At the DFT (PBEsol) level, Cs3AuBr2 [I4/mmm] (remark: without LO-TO splitting) shows a highest phonon wavenumber at q = 0 (without LO–TO splitting) of 75 1/cm.
According to HSE06 hybrid DFT, Ca2Mg3Al intermetallic [R-3m] has a DOS within ~0.2 eV of EF of 0.446 states/eV per atom.
According to DFT-LDA, magnesium gallium nitride (Mg6Ga2N) [Fm-3m] has a ΔHf of -0.33 eV atom⁻¹.
At the HSE06 hybrid DFT level, TaRhRuCu intermetallic [F-43m] shows a theoretical band-gap energy of 0.00 eV.